According to transition-state theory on RPBE//r2SCAN+rVV10, the reaction PH3(g) → PH2* + H* (dissociative adsorption) at the two atoms of one dimer (bare Si and bare Si) on clean Si(001)-(2×1) (in-plane supercell area 2.36 nm²) (remark: r2SCAN+rVV10 missed its lab check on barriers) has a common logarithm of the barrier-crossing frequency per free site, in s⁻¹, from the gas at 1 Torr and 600 °C of 2.3, a common logarithm of the barrier-crossing frequency per free site, in s⁻¹, from the gas at 1 Torr and 800 °C of 2.4, a common logarithm of the barrier-crossing frequency per free site, in s⁻¹, from the gas at 1 Torr and 1000 °C of 2.5, a log₁₀ of the first-order rate constant for reaction from the adsorbed state, in s⁻¹, at 400 °C of 8.1, a log₁₀ of the first-order rate constant for reaction from the adsorbed state, in s⁻¹, at 600 °C of 9.1 and a log₁₀ of the first-order rate constant for reaction from the adsorbed state, in s⁻¹, at 800 °C of 9.7.

At the transition-state theory on HSE06-D3(BJ)//r2SCAN+rVV10 level, the reaction SnCl2(g) + H* → SnHCl2* (insertion in a surface bond) at a surface Ge atom next to Si on (001)-oriented silicon with a chemisorbed hydrogen adlayer (2×1 reconstruction) (A_cell = 2.36 nm²) (remark: not checked against measurements) shows a common logarithm of the reaction rate in s⁻¹ per open site under 1 Torr of reactant gas at 400 °C of -3.7, a common logarithm of the reaction rate in s⁻¹ per open site under 1 Torr of reactant gas at 600 °C of -2.4, a common logarithm of the reaction rate in s⁻¹ per open site under 1 Torr of reactant gas at 800 °C of -1.6, a common logarithm of the reaction rate in s⁻¹ per open site under 1 Torr of reactant gas at 1000 °C of -1.0, a log10 of the first-order rate constant in s⁻¹ for barrier crossing from the adsorbed state at 400 °C of 1.9 and a log10 of the first-order rate constant in s⁻¹ for barrier crossing from the adsorbed state at 600 °C of 4.4.

At the transition-state theory on rev-vdW-DF2//r2SCAN+rVV10 level, the reaction C2H2(g) → C2H2* (addition to dangling bonds; one C atom bonds to each site) at two neighbouring atoms of a step's edge (bare Si and bare Si) on 4H-SiC(000-1) with bilayer-height steps and H termination away from the reaction site (in-plane supercell area 2.62 nm²) (remark: r2SCAN+rVV10 missed its lab check on barriers; a spin crossing wasn't calculated; a structure isn't fully relaxed; its electronic state is in doubt) shows a common logarithm of the barrier-crossing frequency per free site, in s⁻¹, from the gas at 1 Torr and 1100 °C of 4.6, a common logarithm of the barrier-crossing frequency per free site, in s⁻¹, from the gas at 1 Torr and 1350 °C of 4.6 and a common logarithm of the barrier-crossing frequency per free site, in s⁻¹, from the gas at 1 Torr and 1600 °C of 4.6.

At the transition-state theory on rev-vdW-DF2//r2SCAN+rVV10 level, the ligand transfer F* + Hacac → acac* + HF, which hands acac to a top Zr atom (originally bonded to 5 F and 3 O) on fluorinated m-ZrO2(-111) with 18.0 F/nm² (1.33 nm² slab cell) (remark: r2SCAN+rVV10 missed its lab check on barriers; the barrier may be largely the molecule's release from another site; the products lie above the transition state; the starting site has a lower form; the surface is metastable, as it has a lower form) shows a log10 of the gas-surface reaction rate per open site in s⁻¹ at 1 Torr and 150 °C, gas phase as the initial state of -2.4, a log10 of the gas-surface reaction rate per open site in s⁻¹ at 1 Torr and 250 °C, gas phase as the initial state of -2.1, a log10 of the gas-surface reaction rate per open site in s⁻¹ at 1 Torr and 350 °C, gas phase as the initial state of -1.9, a log10 of the first-order rate constant in s⁻¹ for reaction of the adsorbed reactant at 150 °C of -0.5, a log10 of the first-order rate constant in s⁻¹ for reaction of the adsorbed reactant at 250 °C of 1.9 and a log10 of the first-order rate constant in s⁻¹ for reaction of the adsorbed reactant at 350 °C of 3.6.

At the transition-state theory on rev-vdW-DF2//r2SCAN+rVV10 level, the etch step *Zn + *OH + HF(g) → *Zn-F + H2O(g) (HF turning OH into H2O, with its F going to Zn; once the site has reacted with 1 HF) on bare amorphous InGaZnO4 (1.16 nm² cell) (remark: not checked against measurements; a barrierless path may exist; one patch of a glass that a learned potential made; the products lie above the transition state; the saddle may be that of another motion) shows a log10 of the gas-surface reaction rate per open site in s⁻¹ at 1 Torr and 25 °C, gas phase as the initial state of 0.5, a log10 of the gas-surface reaction rate per open site in s⁻¹ at 1 Torr and 250 °C, gas phase as the initial state of 1.3, a log10 of the gas-surface reaction rate per open site in s⁻¹ at 1 Torr and 600 °C, gas phase as the initial state of 1.8, a log10 kf (s⁻¹) at 25 °C, from an intermediate over the barrier of 6.8 and a log10 kf (s⁻¹) at 250 °C, from an intermediate over the barrier of 9.2.

According to transition-state theory on HSE06-D3(BJ)//r2SCAN+rVV10, the reaction O-Hf(MeCp)2(OMe)* + H2O → O-Hf(MeCp)(OH)(OMe)* + MeCpH (co-reactant's ligand exchange; following O-H* + Hf(MeCp)2Me(OMe) → O-Hf(MeCp)2(OMe)* + CH4; the grafted Hf is bonded to one O of the surface) on α-cristobalite SiO2(101) with single silanols (one OH per surface Si) at 4.9 per nm² (in-plane supercell area 1.63 nm²) (remark: r2SCAN+rVV10 missed its lab check on barriers; a higher saddle may lie on the way) has a common logarithm of the barrier-crossing frequency per free site, in s⁻¹, from the gas at 1 Torr and 100 °C of -4.5, a common logarithm of the barrier-crossing frequency per free site, in s⁻¹, from the gas at 1 Torr and 200 °C of -3.1, a common logarithm of the barrier-crossing frequency per free site, in s⁻¹, from the gas at 1 Torr and 300 °C of -2.1, a common logarithm of the barrier-crossing frequency per free site, in s⁻¹, from the gas at 1 Torr and 400 °C of -1.4, a log₁₀ of the first-order rate constant for reaction from the adsorbed state, in s⁻¹, at 100 °C of -2.6 and a log₁₀ of the first-order rate constant for reaction from the adsorbed state, in s⁻¹, at 200 °C of 0.7.

According to transition-state theory on rev-vdW-DF2//r2SCAN+rVV10, the reaction N-HfCl2(NH2)* + NH3 → N-HfCl(NH2)2* + HCl (co-reactant's ligand exchange; following N-H* + HfCl4 → N-HfCl3* + HCl and then N-HfCl3* + NH3 → N-HfCl2(NH2)* + HCl; the grafted Hf is bonded to one N and three NH2 of the surface) on β-Si3N4(0001) with 6.0 NH2 and 6.0 NH per nm² (1.50 nm² cell) (remark: r2SCAN+rVV10 missed its lab check on barriers; the products lie above the transition state) has a common logarithm of the barrier-crossing frequency per free site, in s⁻¹, from the gas at 1 Torr and 100 °C of -3.9, a common logarithm of the barrier-crossing frequency per free site, in s⁻¹, from the gas at 1 Torr and 200 °C of -2.6, a common logarithm of the barrier-crossing frequency per free site, in s⁻¹, from the gas at 1 Torr and 300 °C of -1.7, a common logarithm of the barrier-crossing frequency per free site, in s⁻¹, from the gas at 1 Torr and 400 °C of -1.1, a log10 k_int (k_int in s⁻¹, from an intermediate) at 100 °C of -1.0 and a log10 k_int (k_int in s⁻¹, from an intermediate) at 200 °C of 1.9.

According to transition-state theory on ωB97M-V//r2SCAN+rVV10, the reaction O-Hf(NEtMe)3* + H2O → O-Hf(NEtMe)2(OH)* + HNEtMe (co-reactant's ligand exchange; following O-H* + Hf(NEtMe)4 → O-Hf(NEtMe)3* + HNEtMe; the grafted Hf is bonded to one O and one OH of the surface) on non-crystalline Ta2O5 with 4.7 surface OH per nm² (in-plane supercell area 1.27 nm²) (remark: r2SCAN+rVV10 missed its lab check on barriers; a barrierless path may exist; a higher saddle may lie on the way; one patch of a glass that a learned potential made) has a common logarithm of the barrier-crossing frequency per free site, in s⁻¹, from the gas at 1 Torr and 100 °C of 3.8, a common logarithm of the barrier-crossing frequency per free site, in s⁻¹, from the gas at 1 Torr and 200 °C of 3.3, a common logarithm of the barrier-crossing frequency per free site, in s⁻¹, from the gas at 1 Torr and 300 °C of 3.0, a common logarithm of the barrier-crossing frequency per free site, in s⁻¹, from the gas at 1 Torr and 400 °C of 2.8, a log₁₀ of the first-order rate constant for reaction from the adsorbed state, in s⁻¹, at 100 °C of 5.1 and a log₁₀ of the first-order rate constant for reaction from the adsorbed state, in s⁻¹, at 200 °C of 6.6.

At the transition-state theory on HSE06-D3(BJ)//r2SCAN+rVV10 level, the reaction PH3(g) + CH3* → PH2* + CH4(g) (exchange with a surface group; the molecule's H atom bonds to the surface group's C atom, and the rest of the molecule stays on the surface) at a surface Ga atom on otherwise clean mixed-dimer GaP(001)-(2×4) surface (H* on an P next to the site, 2.36 nm² cell) (remark: not checked against measurements) shows a common logarithm of the barrier-crossing frequency per free site, in s⁻¹, from the gas at 1 Torr and 400 °C of -6.5, a common logarithm of the barrier-crossing frequency per free site, in s⁻¹, from the gas at 1 Torr and 550 °C of -4.9, a common logarithm of the barrier-crossing frequency per free site, in s⁻¹, from the gas at 1 Torr and 700 °C of -3.8, a log₁₀ of the first-order rate constant for reaction from the adsorbed state, in s⁻¹, at 400 °C of -1.9, a log₁₀ of the first-order rate constant for reaction from the adsorbed state, in s⁻¹, at 550 °C of 0.5 and a log₁₀ of the first-order rate constant for reaction from the adsorbed state, in s⁻¹, at 700 °C of 2.2.

According to transition-state theory on rev-vdW-DF2//r2SCAN+rVV10, the ligand transfer F* + HCOOH → HCOO* + HF, which hands HCOO to a top Zn atom (originally bonded to 4 F and 1 O) on fluorinated (10-10)-oriented wurtzite ZnO, fluorine areal density 11.9×10¹⁴ cm⁻² (1.34 nm² slab cell) (remark: r2SCAN+rVV10 missed its lab check on barriers; a lower path may exist; the products lie above the transition state; the surface is metastable, as it has a lower form) has a log10 of the gas-surface reaction rate per open site in s⁻¹ at 1 Torr and 250 °C, gas phase as the initial state of 4.1, a log10 of the gas-surface reaction rate per open site in s⁻¹ at 1 Torr and 350 °C, gas phase as the initial state of 3.5, a log10 of the first-order rate constant in s⁻¹ for reaction of the adsorbed reactant at 150 °C of 6.8, a log10 of the first-order rate constant in s⁻¹ for reaction of the adsorbed reactant at 250 °C of 7.9 and a log10 of the first-order rate constant in s⁻¹ for reaction of the adsorbed reactant at 350 °C of 8.6.

At the transition-state theory on r2SCAN+rVV10 level, the ligand transfer F* + BCl3 → Cl* + BFCl2, which hands Cl to a top Hf atom (originally bonded to 5 F and 3 O; already with 1 Cl in place of as many F) on fluorinated m-HfO2(-111) with 18.3 F/nm² (1.31 nm² slab cell) (remark: this method missed its lab check on barriers; a lower path may exist; a surface atom is also pulled from its site; the starting surface has a lower form; the surface is metastable, as it has a lower form) shows a log10 of the gas-surface reaction rate per open site in s⁻¹ at 1 Torr and 150 °C, gas phase as the initial state of -6.7, a log10 of the gas-surface reaction rate per open site in s⁻¹ at 1 Torr and 250 °C, gas phase as the initial state of -5.2, a log10 of the gas-surface reaction rate per open site in s⁻¹ at 1 Torr and 350 °C, gas phase as the initial state of -4.2, a log10 of the first-order rate constant in s⁻¹ for reaction of the adsorbed reactant at 150 °C of -0.4, a log10 of the first-order rate constant in s⁻¹ for reaction of the adsorbed reactant at 250 °C of 1.9 and a log10 of the first-order rate constant in s⁻¹ for reaction of the adsorbed reactant at 350 °C of 3.4.

At the transition-state theory on r2SCAN+rVV10 level, the etch step SF6(g) → F (on 2 Cu) + F (on 3 Cu) + SF4 (on 1 Cu), where the SF4 is held only through its F, with no bond from its S to the surface (SF6 breaking its S-F bond) on bare Cu(111) surface (0.88 nm² slab cell) (remark: not checked against measurements; a structure isn't fully relaxed) shows a log10 of the gas-surface reaction rate per open site in s⁻¹ at 1 Torr and 25 °C, gas phase as the initial state of 0.8, a log10 of the gas-surface reaction rate per open site in s⁻¹ at 1 Torr and 250 °C, gas phase as the initial state of 2.3, a log10 of the gas-surface reaction rate per open site in s⁻¹ at 1 Torr and 600 °C, gas phase as the initial state of 3.4, a log10 of the first-order rate constant in s⁻¹ for reaction of the adsorbed reactant at 25 °C of 7.1, a log10 of the first-order rate constant in s⁻¹ for reaction of the adsorbed reactant at 250 °C of 10.1 and a log10 of the first-order rate constant in s⁻¹ for reaction of the adsorbed reactant at 600 °C of 11.8.

According to transition-state theory on r2SCAN+rVV10, the reaction SiH2Cl2(g) → SiHCl2* + H* (dissociative adsorption) at the two atoms of one dimer (bare Si and bare Si) on adsorbate-free Si0.25Ge0.75(001)-(2×1) (in-plane supercell area 2.51 nm²) (remark: this method missed its lab check on barriers; one random arrangement of the alloy) has a common logarithm of the barrier-crossing frequency per free site, in s⁻¹, from the gas at 1 Torr and 300 °C of 2.6, a common logarithm of the barrier-crossing frequency per free site, in s⁻¹, from the gas at 1 Torr and 400 °C of 2.4, a common logarithm of the barrier-crossing frequency per free site, in s⁻¹, from the gas at 1 Torr and 500 °C of 2.3, a log₁₀ of the first-order rate constant for reaction from the adsorbed state, in s⁻¹, at 300 °C of 10.5, a log₁₀ of the first-order rate constant for reaction from the adsorbed state, in s⁻¹, at 400 °C of 10.7 and a log₁₀ of the first-order rate constant for reaction from the adsorbed state, in s⁻¹, at 500 °C of 10.9.

At the transition-state theory on r2SCAN+rVV10 level, the reaction O-H* + MoO2Cl2 → O-MoO2Cl* + HCl (first ligand exchange) on GaAs(110) fully covered by OH on the top Ga sites and H on the top As sites, one per site (in-plane supercell area 1.35 nm²) (remark: this method missed its lab check on barriers; the products lie above the transition state) shows a common logarithm of the barrier-crossing frequency per free site, in s⁻¹, from the gas at 1 Torr and 400 °C of 4.3, a log₁₀ of the first-order rate constant for reaction from the adsorbed state, in s⁻¹, at 100 °C of 5.8, a log₁₀ of the first-order rate constant for reaction from the adsorbed state, in s⁻¹, at 200 °C of 7.3, a log₁₀ of the first-order rate constant for reaction from the adsorbed state, in s⁻¹, at 300 °C of 8.3 and a log₁₀ of the first-order rate constant for reaction from the adsorbed state, in s⁻¹, at 400 °C of 9.0.

At the transition-state theory on HSE06-D3(BJ)//r2SCAN+rVV10 level, the reaction PH3(g) → PH2* + H* (dissociative adsorption; PH2 goes to the Si atom and H to the Ge atom) at the two atoms of one dimer (bare Si and bare Ge) on clean Si0.75Ge0.25(001)-2×1, strained to the lattice of Si (−1.0%) (2.36 nm² cell) (remark: r2SCAN+rVV10 missed its lab check on barriers; one random arrangement of the alloy) shows a common logarithm of the barrier-crossing frequency per free site, in s⁻¹, from the gas at 1 Torr and 600 °C of 4.4, a common logarithm of the barrier-crossing frequency per free site, in s⁻¹, from the gas at 1 Torr and 800 °C of 4.1, a common logarithm of the barrier-crossing frequency per free site, in s⁻¹, from the gas at 1 Torr and 1000 °C of 3.9, a log₁₀ of the first-order rate constant for reaction from the adsorbed state, in s⁻¹, at 400 °C of 5.6, a log₁₀ of the first-order rate constant for reaction from the adsorbed state, in s⁻¹, at 600 °C of 7.2 and a log₁₀ of the first-order rate constant for reaction from the adsorbed state, in s⁻¹, at 800 °C of 8.2.

At the transition-state theory on HSE06-D3(BJ)//r2SCAN+rVV10 with a CCSD(T) cluster correction level, the reaction H(g) + Cl* → HCl(g) (abstraction by a radical) at a surface Ge atom on Cl-covered Ge(110) (1.36 nm² cell) (remark: r2SCAN+rVV10 missed its lab check on barriers; includes the strain of a crowded layer) shows a common logarithm of the barrier-crossing frequency per free site, in s⁻¹, from the gas at 1 Torr and 300 °C of 4.6, a common logarithm of the barrier-crossing frequency per free site, in s⁻¹, from the gas at 1 Torr and 400 °C of 4.9 and a common logarithm of the barrier-crossing frequency per free site, in s⁻¹, from the gas at 1 Torr and 500 °C of 5.1.